DFT results

BaZr₄Ti₂₂Tc₂₄ in #123 by DFT (r2SCAN) -> ρ 7.60 g/cm³, signed distance to the hull of all other phases (positive above) 47 meV per atom, E_coh per atom 5.90 eV atom⁻¹, total DOS at the Fermi energy 0.84 per eV per atom
Na₃LaO₃ in #148 by r²SCAN+rVV10 -> ρ 3.93 g/cm³, signed distance to the hull of all other phases (positive above) 56 meV per atom, E_coh per atom 4.52 eV atom⁻¹
LaPd3Al2 in P6/mmm by DFT (r2SCAN) -> ρ 7.75 g/cm³, signed distance to the hull of all other phases (positive above) 15 meV per atom, E_coh per atom 4.80 eV atom⁻¹, total DOS at the Fermi energy 0.50 per eV per atom
CaSnTe₂ in #63 by r²SCAN+rVV10 -> ρ 5.32 g/cm³, signed distance to the hull of all other phases (positive above) 68 meV per atom, E_coh per atom 3.69 eV atom⁻¹